First-principles data

r2SCAN on r2SCAN+rVV10 geometries predicts that a Si atom (in a molecule with no bond to the surface; bonded to H and 3 N) of intact adsorbed SiH(NMe2)3 on α-cristobalite SiO2(101) with 2.4 OSiMe3 and 2.4 OH per nm² (coverage 0.61 per nm²) (remark: one of several forms of this termination) has a ground-state Bader charge of Si of 2.97 e, a Bader atomic charge q(Si) in the core-hole final state, hole charge counted of 2.72 e and a Bader electron gain ΔN of the adsorbate in response to core ionization (overestimates the transferred charge) of 0.09.

GGA-PBEsol gives the clean MgO(100) surface with an adsorbed Nb_3 cluster (lowest-energy geometry found, no chemical reaction with the support) (remark: the same calculation in r2SCAN+rVV10 missed its lab check; the program warned about an electronic state) an E$_{b}$/n relative to isolated gas-phase atoms (positive = bound) of 4.34 eV.

rev-vdW-DF2 gives a bilayer of GaSe-type GaInS2 (S-In-Ga-S from the bottom) on HfSe2 sliding from AbC AbbA to AbC BccB stacking (sites lettered from the bottom, anions in capitals, strained to a common lattice) (remark: not checked against measurements) an a of 3.734 angstrom, an electrostatic potential step change (top − bottom, in vacuum) of -39.8 mV and a switchable 2D polarisation (half the magnitude of the change in vertical dipole per unit area) of 0.176 pC/m.

HSE predicts that the magnesium–zinc complex (Mg$_{\mathrm{Ga}}$–Zn$_{\mathrm{Ga}}$) in GaN (charge -1, spin 1/2, about C1 symmetry, nucleus: Ga with 4 N at 1.92 to 1.95 Å, 1.92 Å from the atom with the most spin, mean of 2 alike) (remark: the isotropic part lacks core polarization) has a smallest-magnitude principal value of the ⁶⁹Ga hyperfine tensor of -88.4 MHz, a gallium-69 hyperfine parameter along the principal axis of second-strongest coupling of -89.0 MHz and a largest-magnitude principal value of the ⁶⁹Ga hyperfine tensor of -93.8 MHz.

LAK on r2SCAN geometries predicts that an H atom (neighbours Ga at 1.62 Å (which has 3 O), Zn at 1.81 Å (3 O); nearest O at 2.68 and 2.83 Å) at an O vacancy holding one H (charge 0; as H on metal; the missing O was bonded to 2 Ga and 1 Zn; nearest metals Zn at 1.8 Å, Ga at 2.0 Å, Ga at 2.8 Å, Ga at 3.7 Å and Ga at 4.0 Å) in low-density amorphous structure of InGaZnO$_{4}$ at 5.24 grams per cubic centimetre (remark: not checked against measurements; a learned potential made the glass; this form is never the stable one in HSE06) has a ¹H isotropic hyperfine parameter a of 6.7 MHz, a smallest-magnitude principal value of the ¹H hyperfine tensor of 5.7 MHz, a ¹H hyperfine coupling tensor principal component (intermediate in magnitude) of 5.9 MHz and a principal value of A(¹H) with the largest magnitude of 8.5 MHz.

r²SCAN predicts that a substitutional tantalum impurity at the tin site in rutile SnO$_{2}$ (most stable geometry for each charge state) (remark: not checked against measurements) has a trace of the relaxation volume tensor for q = +1, E$_{F}$ at the VBM of -2.5 Å³, a relaxation volume (charge state +1, electron reservoir at the CBM) of 6.1 Å³, a slope of defect formation energy vs. (001) biaxial tensile strain, charge state +1, Fermi level at VBM of 32 meV/% and a slope of defect formation energy vs. tensile strain, uniaxial stress along [100], charge +1, Fermi level at the valence band edge of 6 meV/%.

r²SCAN predicts that diffusion of the pair of substitutional Sn and a vacancy on Si sites along the coincidence interface of tetragonal MoSi2(110) with Ti-terminated TiN(111) (matched at 4:9 surface cells, rotated by 0.1°, TiN strained by 0.9% and 0.6%) (remark: this method missed its lab check; an idealized interface) has a migration energy along [-111] of 2.65 eV, an in-plane hopping barrier perpendicular to [-111] of 2.65 eV and a lowest-direction migration energy relative to bulk of 1.80 eV.

r2SCAN+rVV10 predicts that the reaction H(surface) + HBr(g) → Br(surface) + H2(g) on H-terminated 4H-SiC(000-1) (one H per top C) with 6.1 H per nm² replaced by Br (simulation cell with a 0.98 nm² cross-section parallel to the surface) (remark: this method missed its lab check on metals; on the hexagonally stacked one of this polytype's two terraces) has a mean reaction energy between zero coverage and this coverage of 0.81 eV and an avg. reaction energy, initial coverage 3.1 nm⁻², final coverage as stated of 1.11 eV.

r²SCAN gives a (10-11)-oriented surface of AlN [P6$_{3}$mc] (B4 (wurtzite-type), 18.9 Å slab, 1×1 relaxation cell, cleavage plane between layers 0.39 Å apart, Al on top at both surfaces, one face, N atom lying 0.68 Å under the top atom) (remark: may depend on the slab's thickness) an outward relaxation relative to the bulk-terminated position of -0.05 angstrom, a displacement parallel to the surface from the ideal bulk site of 0.05 angstrom, a Bader charge of -2.08 e, a minimum N-Al distance of 1.796 angstrom and a magnetic moment on the atom of 0.27 μ_B.

harmonic transition-state theory on optB88-vdW//rev-vdW-DF2 predicts that the reaction NH3* → NH2* + H* on Ir(211) precovered with 1.6 (EtCp) per nm² (1.82 nm² cell) (remark: the same calculation in rev-vdW-DF2 missed its lab check on clean surfaces' barriers) has a log10(k$_{f}$/s⁻¹) at 200 °C of 5.3, a log10(k$_{f}$/s⁻¹) at 300 °C of 6.7, a log10(k$_{f}$/s⁻¹) at 400 °C of 7.6 and a lg(k$_{rev}$/s⁻¹) at 300 °C, site-normalised, unit coverages of 0.1.

LAK on r2SCAN geometries gives an O atom (bonded to 1 In and 2 Ga; 3.10 Å from the defect) at an O vacancy (charge 0; the missing O was bonded to 3 Ga; nearest metals Ga at 1.7 Å, Ga at 2.2 Å, Ga at 2.2 Å, Ga at 3.4 Å and Ga at 3.5 Å) in amorphous In-Ga-O with In:Ga = 1:5 (remark: such values missed their lab check; a learned potential made the glass; includes a lasting rearrangement of the glass) a ¹⁷O quadrupolar coupling constant C_Q of 3.31 MHz.

DD-RSH-CAM predicts that a substitutional tantalum impurity at the magnesium site in MgZnSe$_{2}$ [P-4m2] (ordered alloy) has a shortest Ta–Se separation, defect charge +3 of 2.40 angstrom, an off-center displacement of Ta (charge state +3) of 0.01 angstrom, a shortest Ta–Se separation, defect charge +1 of 2.54 angstrom, an off-center displacement of Ta (charge state +1) of 0.01 angstrom, a shortest Ta–Se separation, defect charge 0 of 2.58 angstrom and an off-center displacement of Ta (charge state 0) of 0.07 angstrom.

rev-vdW-DF2 predicts that HCl* → Cl* + H* on Si-terminated tetragonal WSi$_{2}$(112) with 7.2 preadsorbed N atoms per nm² (1.24 nm² of surface per periodic cell) (remark: the saddle has no imaginary mode on a rigid slab; the surface itself rearranges) has a d(Cl–H) at the transition state for the bond being cleaved of 1.38 angstrom, a net charge on the adsorbate at the saddle point (Bader partitioning) of -0.12 e and a ΔE$_{ZPE}$‡ for the forward reaction of -0.05 eV.

LAK with a full core hole on r2SCAN geometries predicts that the mean spectrum of 8 random O atoms in amorphous Ga-Zn-O with Ga:Zn = 1:1 (pristine, quenched model 4, 1 eV broadening, energies calibrated against the measured ZnO peak) (remark: not checked against measurements; a learned potential made the glass) has an O K-edge peak absorption cross section (single peak) of 1.00 Mb.

optB88-vdW//rev-vdW-DF2 predicts that the reaction AlH(CH3)2* → AlH(CH3)* + CH3* on Al/Ni-terminated NiAl(110) precovered with 2.4 dmap per nm² (1.64 nm² cell, dmap: 1-dimethylamino-2-propoxide) (remark: the same calculation in rev-vdW-DF2 missed its lab check on clean surfaces' barriers; the layer has a lower arrangement that the search missed; any barrier to entering the layer is left out) has an E$_{TS}$ − E(gas-phase reactant) of -0.95 eV.

HISS predicts that the arsenic–vacancy complex (As$_{\mathrm{C}}$–V$_{\mathrm{C}}$) in C [Fd-3m] (net magnetization 1 μB (q = 0), 0 μB (q = -1)) has a mass-weighted structural difference ΔQ = (Σ m$_{i}$ ΔR_i²)^½ between charge states 0 and -1 of 0.27 amu^½ Å and a largest atomic displacement between the 0 and -1 charge states of 0.04 angstrom.

vdW-DF2 gives tetrakis(dimethylamido)zirconium on clean Pt(111) (non-dissociative adsorption, θ = 0.94 nm⁻²) (remark: the same calculation in r2SCAN+rVV10 missed its lab check) an adsorption energy, negative when adsorption is favourable of -2.55 eV.

r²SCAN predicts that an In atom (with a share of the trapped electrons; neighbours O at 2.16, 2.18, 2.23, 2.24 and 2.25 Å; nearest metal Zn at 2.92 Å; 1.94 Å from the defect) at an O vacancy with one H 3.4 Å away (charge -1; as H on metal; the missing O was bonded to 3 In and 1 Zn; the metals nearest to the vacant site are Zn at 1.6 Å, In at 1.9 Å, In at 1.9 Å, In at 2.8 Å and In at 3.4 Å) in amorphous In-Zn-O with In:Zn = 1:1 (remark: such values missed their lab check, which had only other elements; a learned potential made the glass; it may ionize in a larger cell; metals trap two of the electrons, and in HSE06 such forms are almost never as stable as charge +1; the sign means little, as η is near 1) has an indium-115 quadrupolar coupling C_Q of 59 MHz and an asymmetry η$_{Q}$ of the quadrupole coupling tensor of 0.81.

r²SCAN gives an O atom (neighbours Ga at 1.85 Å (which has 4 O), Ga at 1.98 Å (4 O), In at 2.13 Å (6 O); 3.9 Å from the defect) at an O vacancy holding one H (charge 0; as H on metal; the missing O was bonded to 4 Ga; nearest metals Ga at 1.7 Å, Ga at 2.0 Å, Ga at 2.1 Å, Ga at 2.1 Å and Ga at 3.3 Å) in amorphous In-Ga oxide (In:Ga = 1:2) (remark: not checked against measurements; a learned potential made the glass; this form is never the stable one in HSE06) an isotropic hyperfine interaction constant of the ¹⁷O nucleus of -68.6 MHz, a principal ¹⁷O HFCC (smallest in magnitude) of -56.9 MHz, an oxygen-17 principal hyperfine parameter A of intermediate magnitude of -56.9 MHz and a largest-magnitude ¹⁷O A-tensor principal component of -92.1 MHz.

ωB97M-V//ωB97X-D3(BJ) gives the gas-phase dissociation MnCp(CO)2(OH2) → MnCp(CO)(OH2) + CO (remark: not checked against measurements; a ground state's spin is unsure) a bond strength (BDE, 0 K) of 1.17 eV.

HSE predicts that manganese in an interstitial position in GaP (remark: a lower state may be missing; this method missed its lab check on levels) has a PL band width W(300 K) for hole capture by the +1 state of 0.26 eV.

TASK predicts that a C vacancy near the 4H-SiC/nitrided SiO$_{2}$ interface, polar faces (interface 1, nitrided SiO$_{2}$ against the Si face ((0001)) of 4H-SiC, 3.8 Å into the 4H-SiC) (remark: one site in one model; shallow levels aren't counted) has a favored charge state with the Fermi energy at the 4H-SiC VBM of 2 e and an equilibrium defect charge with E$_{F}$ aligned to the bottom of the conduction band of 4H-SiC of -2 e.

HSE predicts that an In dangling bond (backed by two As and two O) near the interface of Al2O3 on In-terminated InAs(001) (1.0 Å into the InAs from interface 1, the upper cation-terminated (001) face of InAs against Al2O3, total charge 0, reaction: In• + H2O → In-OH + H) (remark: one path at one site in one model; the released atom ends up bonded, not free; the end is hardly a minimum; the climb out of an intermediate well exceeds this barrier; more than one step, with one saddle converged; not checked against measurements) has an E$_{a}$,rev of 0.02 eV.

optB86b-vdW on r2SCAN geometries gives Mn on C's site in NbC [Fm-3m] (remark: not checked against measurements) a Mn impurity formation energy, referenced to bulk Mn and diamond of 4.24 eV.

r²SCAN predicts that a substitutional platinum impurity at the yttrium site in YAl$_{3}$N$_{4}$ [Cm] (ordered alloy) has a Q$_{Bader}$(Pt), q = +3 of 1.03 e, a Q$_{Bader}$(Pt), q = +2 of 0.89 e, a Q$_{Bader}$(Pt), q = +1 of 0.73 e, a Q$_{Bader}$(Pt), q = 0 of 0.45 e, a Q$_{Bader}$(Pt), q = -1 of 0.17 e and a Q$_{Bader}$(Pt), q = -2 of -0.18 e.

TASK predicts that a Ga vacancy with added 3 H near the interface of Si3N4 on the polar faces of Al0.25Ga0.75N (3.2 Å inside Al$_{0.25}$Ga$_{0.75}$N from interface 1, where its (0001) metal face meets Si$_{3}$N$_{4}$) (remark: one site in one model; the same calculation in HSE06 missed its lab check) has a +1/0 trap level above the Al$_{0.25}$Ga$_{0.75}$N valence band edge of 0.15 eV.

r²SCAN predicts that oxygen interstitial close to the amorphous HfO$_{2}$/amorphous InGaZn$_{4}$O$_{7}$ interface (2.4 Å from interface 1 in a-HfO$_{2}$, coordinated by 3 Hf and 1 O in the +2 charge state and by 4 Hf in the -2 charge state) (remark: one site in one model; the defect moves or rebonds away from this site; its depth differs with its charge; the same calculation in HSE06 missed its lab check) has a U_eff (q = +1) of -1.20 eV.

r2SCAN+rVV10//rev-vdW-DF2 gives CH3Br adsorbed on Mo/Si-terminated tetragonal MoSi2(110) (remark: the same calculation in rev-vdW-DF2 missed its lab check) a surface binding energy of the adsorbate, E$_{b}$ (negative if bound) of -0.88 eV and a formation energy referenced to gas-phase CH$_{4}$, HBr and H$_{2}$ of -0.03 eV.

r2SCAN+rVV10 predicts that a slab model of the orthorhombic Pbcn ZrO$_{2}$ (100) surface (free-standing, 6 cation layers) (bare slab, Miller indices for a 5.0 × 5.6 × 5.2 Å cell) (remark: not checked against measurements; the Pbcn crystal isn't quite a minimum; it may have no barrier to the lower form; only metastable) has a modulus of the in-plane polar displacement u$_{IP}$ (cations relative to anions, slab centre) of 0.045 angstrom and a magnitude of the relative cation–anion displacement along the surface normal in the middle of the slab of 0.016 angstrom.

binary-encounter-Bethe (BEB) theory on G0W0 levels//ωB97X-D3(BJ) gives gaseous RuCpMe(CO) (name: carbonyl(cyclopentadienyl)(methyl)ruthenium) (remark: not checked against measurements) a total ionisation cross section σ$_{ion}$ for 8 eV electrons of 0.0559 Å², a total ionisation cross section σ$_{ion}$ for 10 eV electrons of 1.05 Å², a total ionisation cross section σ$_{ion}$ for 12 eV electrons of 2.57 Å², a total ionisation cross section σ$_{ion}$ for 15 eV electrons of 5.21 Å², a total ionisation cross section σ$_{ion}$ for 20 eV electrons of 10.5 Å² and a total ionisation cross section σ$_{ion}$ for 30 eV electrons of 18.1 Å².

HSE gives the fluorine–zirconium complex (F$_{\mathrm{O}}$–Zr$_{\mathrm{Al}}$) in sapphire (Al$_{2}$O$_{3}$) (charge +1, spin 1/2, about C1 symmetry, nucleus: Al with 6 O at 1.83 to 1.98 Å, 3.56 Å from the atom with the most spin) (remark: the isotropic part lacks core polarization) a smallest-magnitude principal value of the ²⁷Al hyperfine tensor of 11.6 MHz, an intermediate-magnitude principal value of the ²⁷Al hyperfine tensor of 11.7 MHz and a ²⁷Al principal hyperfine constant A$_{ii}$ (largest in magnitude) of 14.4 MHz.

HSE06 on r2SCAN geometries predicts that P-4m2 InAlP$_{2}$ with 6.8×10²⁰ Mg atoms/cm³ occupying 6.25% of the In positions (ordered alloy, periodic dopants in charge state q = 0, undoped lattice parameters from r2SCAN, w/o SOC) (remark: this method missed its lab check) has an optical effective mass along c of the undoped host in the rigid-band approximation at the same hole concentration of 0.710 m_e and a m$_{opt}$,⊥c of the pristine host under rigid-band hole doping to the same carrier concentration of 0.606 m_e.